Calculated properties

| crystal | system | method | remark | shortest bond length Rh-Rh [Å] | longest bond length Rh-Rh [Å] | bond length Rh-Cl (to the adsorbate) [Å] | bond length Rh-Al (to the adsorbate) [Å] |
|---|---|---|---|---|---|---|---|
| clean Rh(111) surface | surface Rh atom (bonded to 9 Rh, and to Cl and Al of the adsorbate; 0.1 Å above the adsorbate-free surface's top heavy atom; one of 2 alike) beside intact adsorbed AlCl3, 1.01 nm⁻² coverage | r2SCAN+rVV10 | at best metastable, as a reacted form is lower | 2.66 | 2.76 | 2.43 | 2.78 |